Simulation summary

Task: estimate the r2SCAN result for BaSc2(P2O7)2 [P-1, No. 2].
Answer: strongest infrared line wavenumber 932 1/cm, integrated IR intensity (strongest peak) 2340 km/mol, combined IR intensity of all vibrational modes 18254 km/mol and maximum polar LO phonon wavenumber 1271 1/cm

Task: estimate the r²SCAN+U and HSE06 result for MgNiO2 [I4_1/amd, No. 141].
Answer: strongest infrared line wavenumber 408 1/cm, integrated IR intensity (strongest peak) 1518 km/mol, combined IR intensity of all vibrational modes 2286 km/mol and maximum polar LO phonon wavenumber 666 1/cm